When the neutral Mg self-interstitial in orthorhombic CdMg<sub>3</sub>O<sub>6</sub>Zn<sub>2</sub> [C222, no. 21] (24-atom cell) is calculated with DFT-r2SCAN, the max. displacement of host atoms is 1.339 Å.

When the neutral O interstitial in monoclinic ordered Ga<sub>3.5</sub>Al<sub>0.5</sub>N<sub>3</sub>P [Pm, no. 6] (32-atom cell) is calculated with DFT-r2SCAN, the max. displacement of host atoms is 0.498 Å.

When a neutral B interstitial in CrPd14Ga [P4/mmm] (32-atom cell) is calculated with DFT-r2SCAN, the max. displacement of host atoms is 0.090 Å.

When the neutral Mn self-interstitial in tetragonal Ge<sub>4</sub>La<sub>2</sub>MnZn<sub>3</sub> [P-4m2, no. 115] (30-atom cell) is calculated with DFT-r2SCAN, the max. displacement of host atoms is 0.186 Å.